DFT results

When orthorhombic Ba3Bi2CaSn2 (Fmmm) is calculated with DFT-HSE06 (remark: doubtful: the cell and its end members may not have kept one structure), the energy relative to the composition-weighted average of Ca2SnBi and Ba2SnBi in their P4/mmm forms is 37.52 meV atom⁻¹.